formula	space group	case	method	remark	result
Tl2HgSiSe4	No. 121	-	r2SCANh	-	ε_∞ 7.85; lowest zone-centre optical mode frequency 20 cm⁻¹; highest zone-centre vibrational frequency including the LO shift 425 cm⁻¹
SrCuF4	No. 140	-	DFT (r2SCAN)	-	crystal density 4.45 g cm⁻³; energy relative to competing phases -11 meV atom⁻¹; E_coh per atom 4.59 eV/atom
Cd3Se2S	Cc	-	PBEsol, with HSE06's band energies	-	acoustic-phonon resistivity share ρ_ac/ρ for electrons (nearest 5%) 0.00 %; momentum relaxation time τ_m of electrons 58 fs; mobility of electrons along the most favourable axis, calculated with full matrix elements 750 cm²/(V s); abs(S) at n_e = 10¹⁸ cm⁻³ (same model) 210 uV/K; HSE06 electron DOS effective mass 0.13 mₑ; acoustic scattering fraction of the p-type resistivity ρ_ac/ρ (nearest 5%) 5 %
Zr3GeO(132) surface	No. 63	-	DFT (r2SCAN)	-	vacuum work function 3.45 eV
Ag2HgSiSeS3	No. 8	temperature: 300, carriers: electrons, doping: 19	DFT (r2SCAN)	-	second-best-axis μ_n at 300 K computed with AMSET 115 cm²/(V s); ratio of POP to total scattering rate for electrons in the pristine crystal at T = 300 K 96 %; polar optical phonon scattering rate of electrons in the pure crystal at 300 K 78.6 per ps; AMSET-calculated mobility at 300 K for an electron concentration of 10¹⁹ cm⁻³ 90 cm²/(V s); σ (AMSET, n_e = 10¹⁹ cm⁻³, T = 300 K) 145 S/cm; n-type PF_max at 300 K (AMSET, best axis) 2.3 μW/(cm K²)
MgAs2	No. 98	-	r2SCAN's bands fitted to HSE06's (with spin-orbit coupling)	-	E_g used (HSE06+SOC) 1.46 eV
Ag2ZrF7	No. 15	-	r2SCAN+rVV10	the magnetic order is undecided	largest atomic magnetic moment 0.32 μ_B; net magnetization 0.10 T; energy change from FM to the most stable non-FM ordering 0.0 meV per magnetic atom
CuPt-ordered Ga2AsP	No. 160	-	a thermal average over PBEsol's bands (fitted to HSE06's)	-	electron conductivity mass m*_c 0.17 mₑ
TcSb2	No. 58	-	DFT (r2SCAN)	-	net spin moment 0.33 μB/atom
MoSeS	No. 164	-	r2SCAN+D4	-	crystal density 5.83 g cm⁻³; energy relative to competing phases 16 meV atom⁻¹
Zr6ZnSn	No. 200	-	the Boltzmann equation for a metal (r2SCAN, scaled by Ziman's formula, with PBEsol's spin-orbit correction)	-	ρ_ph(77 K) from Ziman's formula (r2SCAN, with any SOC correction) 12.39 μΩ cm
Rh2TaGa(112) surface	No. 139	-	DFT (r2SCAN)	-	surface energy γ 1.95 J m⁻²